According to rigid-ion Morse (force field), MgZnO$_{2}$ (P$\bar{4}$m2, No. 115) has a bulk modulus of 136 GPa.
According to PBE+D3(BJ), HfSnSeS$_{3}$ (C2/m, No. 12) has a bulk modulus of 36 GPa.